First-principles data

At the r²SCAN+rVV10 level, one H2O molecule on free-standing monolayer h-BN with a divacancy (in its physisorption well) (remark: the molecule can also react with the sheet) shows a longest O-H bond length in the molecule of 0.969 Å, a maximum atomic displacement Δr_max within the membrane of 0.04 angstrom and a net magnetic moment of 0.00 Bohr magnetons.